rock-salt CaTe [Fm-3m] by PBE0 => ε_inf 5.69, frequency of the softest optical mode at the Brillouin-zone center 155 1/cm, top of the phonon spectrum at Γ with the LO–TO correction applied 220 1/cm
orthorhombic Ga4CaSrO8 [#44] by DFT (r2SCAN) => ε_inf 3.28, frequency of the softest optical mode at the Brillouin-zone center 65 1/cm, top of the phonon spectrum at Γ with the LO–TO correction applied 816 1/cm, mean polar phonon frequency 100 1/cm
tetragonal CsI2F [#123] by DFT (r2SCAN) => ε_inf 3.77
orthorhombic In2BaSb4 [#62] by DFT (r2SCAN) => ε_inf 19.75, frequency of the softest optical mode at the Brillouin-zone center 18 1/cm, top of the phonon spectrum at Γ with the LO–TO correction applied 180 1/cm, largest principal static dielectric constant 51.0
ScB3O6 [C2] by DFT (r2SCAN) => ε_inf 2.75, frequency of the softest optical mode at the Brillouin-zone center 154 1/cm, top of the phonon spectrum at Γ with the LO–TO correction applied 1580 1/cm, mean polar phonon frequency 257 1/cm
MgMnF5 [P-1] by HSE06, on the structure from r²SCAN+U => ε_inf 2.16
InSbTe3 [R3m] by DFT (r2SCAN) => ε_inf 16.38
cupric molybdate-III by HSE06, on the structure from r²SCAN+U => ε_inf 5.25